Calculated properties

crystal & case & method & remark & result \\
\hline
one nitrogen atom introduced into the amorphous W$_4$N structure & avg. over cells, w/o ZPE & PBEsol on rescaled r2SCAN geometries & not checked against measurements; the glass itself settled at a site, which makes this unsure; a learned potential made the glass & solution energy E$_{sol}$ at the lowest-energy site (per atom, referenced to N$_2$ gas) -1.59 eV \\
one oxygen atom introduced into the amorphous WN structure & single cell, lowest-energy site, W neighbors at 1.96, 1.99 and 2.02 Å, no ZPE & PBEsol on rescaled r2SCAN geometries & not checked against measurements; a most stable site has a host atom moved to another place, and a lower one may have been missed; a learned potential made the glass & solution energy per atom at the most stable site relative to triplet O$_2$ gas -3.05 eV \\
an extra N atom in amorphous Ta50C25N25 & in one cell, at the most stable site, with nearby atoms Ta 2.02, Ta 2.06, Ta 2.12, Ta 2.27, Ta 2.58 Å away, without zero-point energy & r2SCAN meta-GGA & not checked against measurements; a cell of the glass isn't fully settled; a most stable site has a host atom moved to another place, and a lower one may have been missed; a learned potential made the glass & solution energy E$_{sol}$ at the lowest-energy site (per atom, referenced to N$_2$ gas) -2.11 eV \\
one carbon atom introduced into the amorphous MoN structure & one cell, ground-state site, nearest neighbors Mo at 2.07, 2.10, 2.13, 2.17, 2.22 and 2.29 Å, without ZPE correction & r2SCAN meta-GGA & not checked against measurements; a learned potential made the glass & ΔE$_{sol}$ per atom at the most stable site, referenced to diamond -0.10 eV \\